## YLuZr<sub>2</sub>Co<sub>2</sub>Ni<sub>2</sub>Al<sub>2</sub> in Pmm2
BEEF-vdW results
remark: doubtful: it includes the strain energy of another functional's geometry
energy of mixing ΔE<sub>mix</sub> (reference states: YZrCoNiAl and LuZrCoNiAl, both in space group Pmm2): -0.926 meV/atom